Computed values

crystal  space group  system  method  remark  Ba–Si stretching force constant for the nearest Si among the neighbors of Ba and of its initial site [eV/Å²]  spring constant for stretching between barium and the 2nd closest silicon atom adjacent to it or to its initial position [eV/Å²]  k$_{stretch}$(Ba–Si) for the 3rd closest Si to Ba among those adjacent to it or to its initial site [eV/Å²]  Ba–Si bond-stretching force constant (4th closest Si atom among the neighbours of Ba and of its original site) [eV/Å²]  k$_{stretch}$(Ba–Si) for the 5th–6th closest Si to Ba among those adjacent to it or to its initial site [eV/Å²]
diamond cubic Si  Fd-3m  Ba on Si's site, charge +1, 1 unpaired electron, Ba relaxed off the site  DFT-HSE06  from a small supercell, whose images affect the defect strongly; rough, as an atom is too loosely held to be harmonic  4.2  3.7  3.7  3.2  2.0